Calculated properties

Calculations on Pt2VAl (P4/mmm) with r²SCAN yield an average partial charge on platinum by Bader partitioning of -1.65 e, an average partial charge on vanadium by Bader partitioning of 1.11 e and an average partial charge on aluminum by Bader partitioning of 2.20 e.